{"formula": "H2S on bare, buckled-dimer Si0.5Ge0.5(100) with p(2×2) periodicity", "case": "coverage 0.82 per nm², reacted: split into SH (on Si) and H (on Ge), 1 S-H bond opened", "xc": "rev-vdW-DF2//r2SCAN+rVV10", "remark": "the same calculation in r2SCAN+rVV10 missed its lab check; one random arrangement of the alloy; other products may be lower", "reactive adsorption energy from the gas (negative if exothermic) [eV]": -1.82}
{"formula": "B2H6 adsorbed on bare Ta(110)", "case": "coverage 0.81 per nm², reacted: split into 2 × BH2 (on Ta) and 2 × H (on Ta), 4 B-H bonds opened", "xc": "vdW-DF2", "remark": "the same calculation in r2SCAN+rVV10 missed its lab check", "reactive adsorption energy from the gas (negative if exothermic) [eV]": -3.02}
{"formula": "SiCl4 on the (111) face of fluorinated bixbyite Y2O3 with 3.1 bridging F/nm²", "case": "coverage 0.52 per nm², reacted: split into SiCl3 (on O and Y) and Cl (on Y), 1 Si-Cl bond opened", "xc": "ωB97M-V//r2SCAN+rVV10", "remark": "not checked against measurements; other products may be lower", "reactive adsorption energy from the gas (negative if exothermic) [eV]": -3.37}
{"formula": "atomic F adsorbed on α-cristobalite SiO2(101) with 2.4 OSiMe3 and 2.4 OH per nm²", "case": "coverage 0.61 per nm², reacted: on 1 Si, CH3 came loose from the slab, and in the surface 1 Si-C bond opened", "xc": "RPBE-D3//r2SCAN+rVV10", "remark": "not checked against measurements; one of several forms of this termination; other products may be lower", "reactive adsorption energy from the gas (negative if exothermic) [eV]": -3.30}
{"formula": "SiHMe3 adsorbed on Ir(111), with a quarter layer of O in fcc hollows (2×2)", "case": "coverage 0.98 per nm², reacted: split into SiC3H9 (on O) and H (on O), 1 Si-H bond opened", "xc": "rev-vdW-DF2", "remark": "not checked against measurements; other products may be lower", "reactive adsorption energy from the gas (negative if exothermic) [eV]": -2.22}
{"formula": "acetic acid adsorbed on bare θ-TaN(0001), ending in Ta", "case": "coverage 1.12 per nm², reacted: split into C2H3O (on Ta), O (on Ta) and H (on Ta), 1 C-O and 1 O-H bonds opened", "xc": "r2SCAN+rVV10", "remark": "this method missed its lab check; the surface is metastable, as it has a lower form; other products may be lower", "reactive adsorption energy from the gas (negative if exothermic) [eV]": -7.56}
{"formula": "Cl2 adsorbate on a hydroxylated monoclinic ZrO2(-111) surface with a bridging OH coverage of 4.5 per nm²", "case": "coverage 0.75 per nm², reacted: split into Cl (on Zr) and OHCl (with OH from the surface, on Zr), 1 Cl-Cl bond opened", "xc": "RPBE-D3//r2SCAN+rVV10", "remark": "not checked against measurements; other products may be lower", "reactive adsorption energy from the gas (negative if exothermic) [eV]": -0.77}
{"formula": "NF3/O-terminated TiN(111), O filling the next N layer, one in three O bearing H", "case": "coverage 1.08 per nm², reacted: split into NF2 (on Ti) and F (on Ti), 1 F-N bond opened", "xc": "vdW-DF2", "remark": "not checked against measurements; an idealized termination; other products may be lower", "reactive adsorption energy from the gas (negative if exothermic) [eV]": -4.30}
{"formula": "AlMe2(OiPr) adsorbed on bare rutile SnO2(110)", "case": "coverage 0.78 per nm², reacted: split into AlC4H10O (on O and Sn) and CH3 (on O), 1 Al-C bond opened", "xc": "r2SCAN+rVV10", "remark": "not checked against measurements; electrons probably enter the slab's conduction band, so it's sensitive to the cell and method; depends on the slab's thickness; counts from the monomer, though the vapour can be largely dimers; other products may be lower", "reactive adsorption energy from the gas (negative if exothermic) [eV]": -4.30}
{"formula": "SiH3(NEt2) adsorbed on hydroxylated anatase TiO2(001), with 4.7 terminal OH per nm²", "case": "coverage 0.78 per nm², reacted: SiC4H14N (with H from the surface, unbound)", "xc": "RPBE-D3//r2SCAN+rVV10", "remark": "not checked against measurements; the real surface's reconstruction is left out; other products may be lower", "reactive adsorption energy from the gas (negative if exothermic) [eV]": -1.10}
{"formula": "O3/a-Si3N4 (4.3 NH2 nm⁻², 4.3 NH nm⁻²)", "case": "coverage 0.86 per nm², reacted: split into O2 (unbound) and O (on Si), 1 O-O bond opened", "xc": "r2SCAN+rVV10", "remark": "not checked against measurements; one small patch, and a learned potential made the glass; the surface is metastable, as it has a lower form; other products may be lower", "reactive adsorption energy from the gas (negative if exothermic) [eV]": -2.12}
{"formula": "SiH(NMe2)3 adsorbed on bare amorphous InGaZnO4", "case": "coverage 0.86 per nm², reacted: split into SiC6H18N3 (on O and Zn) and H (on Ga), 1 Si-H bond opened", "xc": "HSE06-D3//r2SCAN+rVV10", "remark": "not checked against measurements; one small patch, and a learned potential made the glass; other products may be lower", "reactive adsorption energy from the gas (negative if exothermic) [eV]": -3.14}
{"formula": "TMGa on the bare InP(110) surface", "case": "coverage 0.68 per nm², reacted: split into GaC2H6 (on P) and CH3 (on In), 1 Ga-C bond opened", "xc": "HSE06-D3//r2SCAN+rVV10", "remark": "the same calculation in r2SCAN+rVV10 missed its lab check; other products may be lower", "reactive adsorption energy from the gas (negative if exothermic) [eV]": -1.57}
{"formula": "acetic acid adsorbed on hydroxylated monoclinic HfO2(001), with 7.6 bridging OH per nm²", "case": "coverage 0.95 per nm², reacted: split into C2H3O2 (on Hf) and H (on O), 1 O-H bond opened", "xc": "ωB97M-V//r2SCAN+rVV10", "remark": "not checked against measurements; other products may be lower", "reactive adsorption energy from the gas (negative if exothermic) [eV]": -1.71}
{"formula": "AlMe2Cl adsorbed on hydroxylated wurtzite ZnO(0001), with 5.6 bridging OH per nm²", "case": "coverage 0.92 per nm², reacted: split into AlC2H6 (on O) and Cl (on Zn), 1 Al-Cl bond opened", "xc": "rev-vdW-DF2//r2SCAN+rVV10", "remark": "not checked against measurements; the slab has an unscreened polarization field; counts from the monomer, though the vapour can be largely dimers; other products may be lower", "reactive adsorption energy from the gas (negative if exothermic) [eV]": -3.54}
{"formula": "trimethylindium adsorbed on clean GaN(10-10)", "case": "coverage 1.01 per nm², reacted: split into InCH3 (on Ga and N), CH3 (on N) and CH3 (on Ga), 2 In-C bonds opened", "xc": "ωB97M-V//r2SCAN+rVV10", "remark": "not checked against measurements; other products may be lower", "reactive adsorption energy from the gas (negative if exothermic) [eV]": -3.52}
{"formula": "SiCl4 adsorbed on hydroxylated α-Al2O3(1-102), with 4.1 terminal OH and 4.1 bridging OH per nm²", "case": "coverage 0.82 per nm², reacted: split into SiCl3 (on O) and Cl (on Al), 1 Si-Cl bond opened", "xc": "ωB97M-V//r2SCAN+rVV10", "remark": "not checked against measurements; other products may be lower", "reactive adsorption energy from the gas (negative if exothermic) [eV]": -1.89}
{"formula": "Ta(NMe2)5 adsorbed on bare RuAl(110)", "case": "coverage 1.00 per nm², reacted: split into TaC8H24N4 (on Al and Ru), C2H5N (on Al and Ru) and H (on Ru), 1 Ta-N and 1 C-H bonds opened", "xc": "rev-vdW-DF2", "remark": "the same calculation in r2SCAN+rVV10 missed its lab check; other products may be lower", "reactive adsorption energy from the gas (negative if exothermic) [eV]": -2.68}
{"formula": "3-hexyne adsorbed on Si(100)-(2×1), with one OH and one H on each dimer, and every OH on the same side of the row", "case": "coverage 0.85 per nm², reacted: 2 of its C on 1 Si, inserted into a surface bond, and in the surface 1 Si-Si bond opened", "xc": "r2SCAN+rVV10", "remark": "not checked against measurements; other products may be lower", "reactive adsorption energy from the gas (negative if exothermic) [eV]": -1.92}
{"formula": "HfCl4 adsorbed on zinc-blende ZnS(110), with one H2S for each top Zn, a third of them split into SH and H", "case": "coverage 0.82 per nm², reacted: HfSH2Cl4 (with H2S from the surface, on S and Zn)", "xc": "ωB97M-V//r2SCAN+rVV10", "remark": "not checked against measurements; other products may be lower", "reactive adsorption energy from the gas (negative if exothermic) [eV]": -1.46}
{"formula": "Cl2/NiAl(110), clean surface", "case": "coverage 1.08 per nm², reacted: split into 2 × Cl (on Al and Ni), 1 Cl-Cl bond opened", "xc": "r2SCAN+rVV10", "remark": "this method missed its lab check", "reactive adsorption energy from the gas (negative if exothermic) [eV]": -4.26}
{"formula": "GaMe3 adsorbed on Ru(0001), with a quarter layer of O in hcp hollows (2×2)", "case": "coverage 0.99 per nm², reacted: split into GaCH3 (on Ru) and 2 × CH3 (on Ru), 2 Ga-C bonds opened", "xc": "r2SCAN+rVV10", "remark": "not checked against measurements; other products may be lower", "reactive adsorption energy from the gas (negative if exothermic) [eV]": -2.36}
{"formula": "ZnMe2 adsorbed on bare W(110)", "case": "coverage 0.88 per nm², reacted: split into ZnCH3 (on W) and CH3 (on W), 1 Zn-C bond opened", "xc": "rev-vdW-DF2", "remark": "the same calculation in r2SCAN+rVV10 missed its lab check; other products may be lower", "reactive adsorption energy from the gas (negative if exothermic) [eV]": -2.36}
{"formula": "HNMe2 adsorbed on Co(0001), with a full layer of H in fcc hollows", "case": "coverage 1.19 per nm², reacted: C2H8N (with H from the surface, unbound)", "xc": "r2SCAN+rVV10", "remark": "not checked against measurements; other products may be lower", "reactive adsorption energy from the gas (negative if exothermic) [eV]": -0.53}